Compound & Symmetry & Case & Functional & Result \\
\hline
tetragonal Sr2Pt3PdAl4 intermetallic & No. 115 & - & rMGGAC & average DOS within approximately ±0.4 eV of the Fermi level 0.465 states/eV per atom \\
cubic thallium hexachloroplatinate(1 1 1) surface & No. 225 & 5.6 Å thick film & HSE12s & calculated E_gap 3.35 eV \\